Co5Cu2 in P3m1, Ni substituting for Co (site 5 of 10), 10% Ni / DFT (PBEsol) / a: 2.464 angstrom / c-axis lattice parameter: 28.39 angstrom / average distance from the dopant site to its 12 nearest neighbors: 2.462 angstrom / change in average atomic volume: 0.077 %
Y2CuGa intermetallic in Fm-3m / r2SCAN+SOC / D(E) averaged from about 0.2 eV below to about 0.2 eV above EF: 0.617 states/eV per atom / average band velocity magnitude at EF: 3.204 10⁵ m/s
Ga6AlAs5Sb2 in I-4m2, neutral As vacancy (site 3 of 3), vs. pure elements, 28 atoms/cell / optB88-vdW (remark: doubtful: it includes the strain energy of another functional's geometry) / E_f: 2.43 eV
VRuFePt intermetallic in Pmmm / r2SCAN+rVV10 (remark: doubtful) / D(E) averaged from about 0.4 eV below to about 0.4 eV above EF: 0.742 states/eV per atom / spin polarization near EF: -43.64 % / largest local magnetic moment (spin contribution): 3.136 Bohr magnetons
La5CoAu2 intermetallic in Pbam, (100)-oriented surface, 4.5 Å slab / HSE06 hybrid DFT (remark: doubtful: it includes the strain energy of another functional's geometry) / surface energy γ: 0.66 J/m^2
Cd2Zn4STe5 in P1 / HLE17 / calculated widest band gap in the vicinity of the Fermi level: 1.657 eV / calculated energy separation between the highest filled and lowest empty states: 1.657 eV
La4Pd2Ag5 intermetallic in P2/m / vdW-DF-cx / D(E) averaged from about 0.4 eV below to about 0.4 eV above EF: 0.697 states/eV per atom
Na2CoSnO4 in P2/m, N substituting for O (3-fold site), 1 in 16 / DFT (PBEsol) / total magnetic moment per cell: 9 Bohr magnetons / largest local magnetic moment (spin contribution): 2.507 Bohr magnetons
Mg6S4TeSe in P1 / r2SCAN meta-GGA / formation energy: -1.49 eV/atom
Sr4Mg3Ag intermetallic in P4/mmm, (110)-oriented surface, 5.7 Å slab / r2SCAN meta-GGA (remark: doubtful) / D(E) averaged from about 0.2 eV below to about 0.2 eV above EF: 0.986 states/eV per atom
copper mercury tin sulfide (Cu2HgSnS4) in I-42m, Al substituting for Cu, 1 of 8 replaced / HSE06 hybrid DFT / calculated energy separation between the highest filled and lowest empty states: 0.000 eV
americium oxybromide in P4/nmm, neutral interstitial Cu, 24-atom host supercell / HISS / total magnetic moment per cell: 49 Bohr magnetons / largest local magnetic moment (spin contribution): 5.442 Bohr magnetons
barium tungsten oxide (BaW2O6) in C2/m, vanadium substituting for W, 1 of 8 replaced / HSEsol / calculated widest band gap in the vicinity of the Fermi level: 1.922 eV / calculated energy separation between the highest filled and lowest empty states: 0.765 eV / total magnetic moment per cell: 1 Bohr magnetons / largest local magnetic moment (spin contribution): 1.248 Bohr magnetons
La2Rh3Ni intermetallic in R-3m, Au substituting for Rh, 1 of 12 replaced / DFT (PBEsol) / D(E) averaged from about 0.4 eV below to about 0.4 eV above EF: 0.645 states/eV per atom
lanthanum iron silicide (LaFe2Si), (11-20) surface slab, thickness ≈ 8 Å, indices referred to the ordered cell / HSE06 hybrid DFT (remark: doubtful) / work function: 3.37 eV
sodium hexachloropalladate(IV), neutral Na on the Pd site in a sheet, 36-atom host supercell / r2SCAN meta-GGA / work function: 7.95 eV